{"formula": "AlN", "case": "Si migration by the interstitial mechanism, wurtzite, charge 0", "xc": "DFT-r2SCAN", "remark": "this method missed its lab check", "(0 0 1) in-plane migration barrier [eV]": 0.70}
{"formula": "BN", "case": "O diffusing interstitially, hexagonal, charge state 0", "xc": "DFT-HSE06", "remark": "this method missed its lab check", "(0 0 1) in-plane migration barrier [eV]": 0.87}
{"formula": "SiC", "case": "Cu migration by the interstitial mechanism, 3C, charge +1", "xc": "RPA+ on HSE06's orbitals", "remark": "this method missed its lab check", "E_mig for diffusion in three dimensions [eV]": 1.71}
{"formula": "α-AgGaO2", "sg": "R-3m", "case": "Ag migration by the interstitial mechanism, charge: 1, path: the easiest", "xc": "r²SCAN on a learned potential's paths", "diffusion barrier [eV]": 0.06}
{"formula": "HfSiO4", "case": "Fe migration by the interstitial mechanism, zircon-type, charge 0, unpaired electrons: 2", "xc": "DFT-HSE06", "remark": "this method missed its lab check", "E_mig for diffusion along [0 0 1] [eV]": 0.42}
{"formula": "BAs", "sg": "F-43m, cubic", "case": "Cu diffusing interstitially, zinc-blende, charge state +1", "xc": "DFT-r2SCAN", "barrier to long-range migration in three dimensions [eV]": 1.16}
{"formula": "ZnSe", "case": "H diffusing interstitially, charge state -1", "xc": "CCSD(T) embedded in RPA+", "remark": "this method missed its lab check", "E_mig for diffusion in three dimensions [eV]": 1.09}
{"formula": "RbF", "case": "Rb diffusion via vacancies, rock-salt, charge state -1", "xc": "RPA+ on r²SCAN's orbitals", "E_mig for a single NN jump of 3.99 Å [eV]": 0.75}
{"formula": "MoS2", "case": "Zn diffusing interstitially, bulk 2H, charge state +2", "xc": "DFT-HSE06", "remark": "this method missed its lab check", "(0 0 1) in-plane migration barrier [eV]": 0.43}
{"formula": "Si", "case": "Zr diffusing interstitially, charge state +1, unpaired electrons: 3", "xc": "DFT-r2SCAN", "remark": "If the spin changes on the way, to 1 unpaired electrons, the barrier in r2SCAN could be as low as 2.15 eV; If the spin changes on the way, to 1 unpaired electrons, the barrier in HSE06 could be as low as 2.20 eV", "barrier to long-range migration in three dimensions [eV]": 2.52}
{"formula": "monoclinic AlNbO4", "sg": "C2/m", "case": "Al migration by the vacancy mechanism, charge: 3, path: the easiest", "xc": "HSE06 on a learned potential's paths", "diffusion barrier [eV]": 1.81}
{"formula": "HfO2", "case": "Co migration by the interstitial mechanism, polar orthorhombic, charge 0, unpaired electrons: 1", "xc": "RPA+ on r²SCAN's orbitals", "remark": "this method missed its lab check", "E_mig for diffusion along [0 0 1] [eV]": 1.54}